First-principles data

DFT (r2SCAN) predicts that Re at the coincidence interface of Cu(111) with N-terminated WC-type TaN(0001) (one solute atom per 0.66 nm², matched at 4:3 surface cells, rotated by 30°, TaN strained by -0.6% and -0.6%) (remark: not checked against measurements; an idealized interface, with no sites tried inside the TaN; the fracture surfaces are metastable) has an E_seg,FS (solute, bulk Cu substitutional site to TaN fracture surface, negative if bound) of -1.40 eV.